{"formula": "encounter complex in the gas-phase protolytic reaction of Rh(CH3O)2F4 with CH3OH yielding Rh(CH3O)3F3 and HF", "case": "quartet electronic state", "xc": "PBE0-D3(BJ)//ωB97X-D3(BJ)", "remark": "not checked against measurements", "H − H(separated reactants) at 298 K [kJ mol⁻¹]": -53.0}